{"compound": "Ba4Zn2Bi3Sb", "space_group": "#8", "method": "PBEsol", "ΔE_mix vs. Cmc21 Ba2ZnBi2 and Cmc21 Ba2ZnSb2 [meV atom⁻¹]": 0.371}